Simulation summary

crystal & symmetry & system & theory & remark & result \\
\hline
CdZn$_2$S$_3$ & P3m1, no. 156 & (0001) plane strained biaxially by +1.2% & GGA-PBE & - & E$_{strain}$ 2.013 meV atom⁻¹; mean in-plane normal stress in the tension-positive convention 1.359 GPa \\
InAlN$_2$ & P3m1, no. 156 & +0.5% [0001] uniaxial strain & MACE-MPA-0 (machine-learned potential) & - & E$_{strain}$ 0.312 meV atom⁻¹; stress along the uniaxial loading direction (positive for tension) 1.499 GPa \\
B2 CoFe & Pm$\bar{3}$m, no. 221 & (001) plane strained biaxially by +1% & SevenNet-l3i5 (machine-learned potential) & - & E$_{strain}$ 0.213 meV atom⁻¹; mean in-plane normal stress in the tension-positive convention 0.370 GPa \\
NaBaCeSbO6 & F-43m & -1% uniaxial strain along [111] & SevenNet-l3i5+D3(BJ) (machine-learned potential) & - & E$_{strain}$ 0.365 meV atom⁻¹; stress along the uniaxial loading direction (positive for tension) -1.037 GPa \\
TiS$_2$ & P$\bar{3}$m1, no. 164 & (0001) plane strained biaxially by +1% & r2SCAN+rVV10 & - & E$_{strain}$ 1.840 meV atom⁻¹; mean in-plane normal stress in the tension-positive convention 1.775 GPa \\
SnGeSi$_6$ & Pm, no. 6 & +0.75% [010] uniaxial strain & GFN1-xTB (tight binding) & - & E$_{strain}$ 0.419 meV atom⁻¹; stress along the uniaxial loading direction (positive for tension) 0.746 GPa \\
MgZnGa$_4$O$_8$ & F$\bar{4}$3m, no. 216 & (110) plane strained biaxially by -1.2% & GGA-PBE & - & E$_{strain}$ 3.307 meV atom⁻¹; mean in-plane normal stress in the tension-positive convention -3.852 GPa \\
HfNbS4 & - & sheet, -2% biaxial strain in its plane & CHGNet 0.3.0 (machine-learned potential) & - & E$_{strain}$ 4.561 meV atom⁻¹; average in-plane stress (tensile positive) -1.149 N/m \\
Ga8Te3Se3S2 & Cm & +4.5% uniaxial strain along [010] & SevenNet-0+D3(BJ) (machine-learned potential) & - & E$_{strain}$ 8.114 meV atom⁻¹; stress along the uniaxial loading direction (positive for tension) 2.149 GPa \\
Co5PdNi & Cm & -2% biaxial strain in the (001) plane & GGA-PBE & doubtful & E$_{strain}$ 8.672 meV atom⁻¹ \\
Zn$_5$S$_3$SeTe & R3m, no. 160 & (0001) plane strained biaxially by -1.2% & GGA-PBE & - & E$_{strain}$ 2.713 meV atom⁻¹; mean in-plane normal stress in the tension-positive convention -1.540 GPa \\
SiO$_2$ & P6$_2$22, no. 180 & (0001) plane strained biaxially by +2% & GGA-PBEsol & - & E$_{strain}$ 4.789 meV atom⁻¹; mean in-plane normal stress in the tension-positive convention 2.826 GPa \\
KGaSe$_2$ & I$\bar{4}$2d, no. 122 & (001) plane strained biaxially by +1.6% & RPBE & - & E$_{strain}$ 3.351 meV atom⁻¹; mean in-plane normal stress in the tension-positive convention 0.656 GPa \\
Ba2H6CoO6 & P21/c & +1.2% biaxial strain in the (010) plane & SevenNet-l3i5 (machine-learned potential) & - & E$_{strain}$ 0.562 meV atom⁻¹; mean in-plane normal stress in the tension-positive convention 0.665 GPa \\
KLiTe & P4/nmm, no. 129 & +2% (001) biaxial strain, out-of-plane dimension fixed & GGA-PBE & - & E$_{strain}$ 2.720 meV atom⁻¹; mean in-plane normal stress in the tension-positive convention 0.864 GPa \\
chalcopyrite CdSiAs$_2$ & - & (001) plane strained biaxially by +4.5% & PET-OMat-S+D3(BJ) (machine-learned potential) & - & E$_{strain}$ 19.92 meV atom⁻¹; mean in-plane normal stress in the tension-positive convention 2.772 GPa \\